{"formula": "ErNiGa5", "sg": "P4/mmm", "case": "on the lattice of ScNiGa5", "xc": "r²SCAN", "bulk modulus [GPa]": 113}
{"formula": "tetragonal AuAlGeSe₄", "sg": "I4̄, #82", "xc": "MACE-MPA-0 (machine-learned potential)", "bulk modulus [GPa]": 34}